Computed values

| compound | case | functional | remark | Bader charge of Ir (ground state) [e] | Bader charge of Ir (with the core hole, counting its charge) [e] |
|---|---|---|---|---|---|
| p(2×2)-O/Ir(111) (0.25 ML, fcc hollow) | surface Ir atom (bonded to 9 Ir, and to Br of the adsorbate; 1.2 Å below the adsorbate-free surface's top heavy atom; one of 2 alike) beside reacted Br2 (split into 2 × Br (on Ir)), coverage 0.98 per nm² | r2SCAN on r2SCAN+rVV10 geometries | other products may be lower | 0.07 | -0.11 |